Simulation summary

monoclinic Ga2S3(0 1 0), slab thickness = 9.6 Å by DFT (PBEsol) -> average nearest-neighbor distance 2.248 Å, slab thickness between the outermost nuclei 9.463 Å, minimum interatomic distance 2.178 Å
IK(0 0 1) (Fm-3m, #225), slab thickness = 10.5 Å by DFT (PBEsol) -> average nearest-neighbor distance 3.474 Å, slab thickness between the outermost nuclei 7.059 Å, minimum interatomic distance 3.452 Å
rutile O2Sn(1 1 0), slab thickness = 6.8 Å by DFT (PBEsol) -> average nearest-neighbor distance 2.014 Å, slab thickness between the outermost nuclei 6.390 Å, minimum interatomic distance 1.982 Å
CuAl5, (001) film, about 13 Å thick ({111} on the underlying cubic axes), with Ga for the outermost Al by DFT (LDA) -> average nearest-neighbor distance 2.634 Å, out-of-plane distance between the outermost atoms 11.79 Å, substituent–host NN distance in the slab 2.802 Å
LaSi2TaO8 (I-4m2), (100) surface, 10.3 Å film by DFT (PBEsol) -> average nearest-neighbor distance 1.732 Å, slab thickness between the outermost nuclei 9.247 Å, minimum interatomic distance 1.592 Å
Fe2S3(0001) (R-3c, #167), slab thickness = 4.7 Å by DFT (PBE) (remark: doubtful) -> average nearest-neighbor distance 2.143 Å, slab thickness between the outermost nuclei 2.714 Å, minimum interatomic distance 1.933 Å
GePtRuSi(1 0 0) (P21, #4), slab thickness = 9.6 Å by DFT (r2SCAN) -> average nearest-neighbor distance 2.479 Å, slab thickness between the outermost nuclei 7.878 Å, minimum interatomic distance 2.433 Å
WZ InP(10-10), slab thickness = 7.3 Å by DFT (PBE) -> average nearest-neighbor distance 2.526 Å, slab thickness between the outermost nuclei 5.447 Å, minimum interatomic distance 2.487 Å
AlAs3GaIn(11-20) (P3m1, #156), slab thickness = 4.2 Å by DFT (PBE) -> average nearest-neighbor distance 2.469 Å, slab thickness between the outermost nuclei 2.884 Å, minimum interatomic distance 2.421 Å
NbSiC2 (P63mc), (10-10) surface, 13.7 Å film by DFT (LDA) -> average nearest-neighbor distance 1.911 Å, slab thickness between the outermost nuclei 13.29 Å, minimum interatomic distance 1.797 Å
NbO4Ti(1 0 0) (Cmmm, #65), slab thickness = 9.9 Å by DFT (LDA) -> average nearest-neighbor distance 1.896 Å, slab thickness between the outermost nuclei 9.025 Å, minimum interatomic distance 1.805 Å
Ta (Im-3m), (110) surface, 16.3 Å film by DFT (PBEsol) -> average nearest-neighbor distance 2.798 Å, slab thickness between the outermost nuclei 13.74 Å, minimum interatomic distance 2.763 Å
L10 GaTi(1 0 1), slab thickness = 9.1 Å by DFT (PBEsol) -> average nearest-neighbor distance 2.733 Å, slab thickness between the outermost nuclei 7.051 Å, minimum interatomic distance 2.720 Å
AsGa3Sb2(1 1 0) (Cmc21, #36), slab thickness = 8.3 Å by DFT (PBEsol) -> average nearest-neighbor distance 2.494 Å, slab thickness between the outermost nuclei 7.532 Å, minimum interatomic distance 2.399 Å
Al8S3Se3Te2 (Cm, #8), isolated sheet, 1-layer-thick film by r2SCAN+D3(BJ) -> average nearest-neighbor distance 2.423 Å, out-of-plane distance between the outermost atoms 5.234 Å, a 3.762 Å, length of lattice vector b 12.97 Å
HfN3TiZr(0 1 0) (Imm2, #44), slab thickness = 4.5 Å by DFT (PBE) -> average nearest-neighbor distance 2.172 Å, slab thickness between the outermost nuclei 2.507 Å, minimum interatomic distance 2.150 Å
WSiC2 (P3m1), (11-20) surface, 6.2 Å film by DFT (PBE) -> average nearest-neighbor distance 1.891 Å, slab thickness between the outermost nuclei 4.940 Å, minimum interatomic distance 1.805 Å
B2 PtAl (Pm-3m), (110) surface, 19.7 Å film by DFT (PBE) -> average nearest-neighbor distance 2.637 Å, slab thickness between the outermost nuclei 17.57 Å, minimum interatomic distance 2.548 Å
Ge2Pd2Sr(1 0 0) (I4/mmm, #139), slab thickness = 8.7 Å by DFT (r2SCAN) -> average nearest-neighbor distance 2.622 Å, slab thickness between the outermost nuclei 6.845 Å, minimum interatomic distance 2.459 Å
Mo3MnAl2 (P4mm), (110) surface, 6.6 Å film by DFT (PBEsol) (remark: doubtful) -> average nearest-neighbor distance 2.525 Å, slab thickness between the outermost nuclei 4.769 Å, minimum interatomic distance 2.335 Å
STeW (R3m, #160), isolated sheet, 3-layer stack by PBE+D3(BJ) -> average nearest-neighbor distance 2.524 Å, out-of-plane distance between the outermost atoms 16.25 Å, mean interlayer spacing ⟨d⟩ 6.422 Å
Cd2SeTe (R3m), (11-20) surface, 4.5 Å film by DFT (PBEsol) -> average nearest-neighbor distance 2.610 Å, slab thickness between the outermost nuclei 2.957 Å, minimum interatomic distance 2.561 Å
GeHfSiTi(0 1 0) (Pm, #6), slab thickness = 5.5 Å by DFT (PBEsol) -> average nearest-neighbor distance 2.529 Å, slab thickness between the outermost nuclei 4.091 Å, minimum interatomic distance 2.461 Å
rock-salt ZnO (Fm-3m), (001) surface, 6.5 Å film by DFT (PBE) -> average nearest-neighbor distance 2.151 Å, slab thickness between the outermost nuclei 4.355 Å, minimum interatomic distance 2.133 Å
AlO3Sc(11-20) (R3c, #161), slab thickness = 10.2 Å by DFT (PBE) -> average nearest-neighbor distance 1.898 Å, slab thickness between the outermost nuclei 9.294 Å, minimum interatomic distance 1.809 Å
ordered Ge0.5Si0.5O2(0 1 0) (Cmmm, #65), slab thickness = 6.1 Å by DFT (PBEsol) -> average nearest-neighbor distance 1.778 Å, slab thickness between the outermost nuclei 5.592 Å, minimum interatomic distance 1.687 Å
AsGaInP(11-20) (R3m, #160), slab thickness = 4.1 Å by DFT (PBE) -> average nearest-neighbor distance 2.414 Å, slab thickness between the outermost nuclei 2.903 Å, minimum interatomic distance 2.313 Å
As2Pd(0 0 1) (Pa-3, #205), slab thickness = 6.1 Å by DFT (PBE) -> average nearest-neighbor distance 2.428 Å, slab thickness between the outermost nuclei 4.144 Å, minimum interatomic distance 2.419 Å
KYAl8 (C2/m), (010) surface, 6.4 Å film by DFT (LDA) -> average nearest-neighbor distance 2.735 Å, slab thickness between the outermost nuclei 5.480 Å, minimum interatomic distance 2.566 Å
CuTe (Fm-3m), (110) surface, 5.7 Å film by DFT (PBEsol) -> average nearest-neighbor distance 2.627 Å, slab thickness between the outermost nuclei 3.732 Å, minimum interatomic distance 2.587 Å
Cl2HfN2Zr (R3m, #160), isolated sheet, 2-layer stack by PBE+D3(BJ) -> average nearest-neighbor distance 2.326 Å, out-of-plane distance between the outermost atoms 15.43 Å, mean interlayer spacing ⟨d⟩ 9.201 Å
MoGeSi (Cmcm), (001) surface, 4.6 Å film by DFT (PBE) -> average nearest-neighbor distance 2.546 Å, slab thickness between the outermost nuclei 2.692 Å, minimum interatomic distance 2.500 Å